First-principles data

[r²SCAN] Ti substituting for Ni at the Σ5 (310)[001] symmetric tilt grain boundary in CsCl-type NiAl, substituting on the most open Ni site, one solute atom per 0.78 nm² (remark: not checked against measurements): segregation energy from a substitutional site in bulk NiAl (negative if bound) = -1.66 eV